Simulation summary

2-MnP4 by r2SCAN → mean polar LO phonon energy 50 meV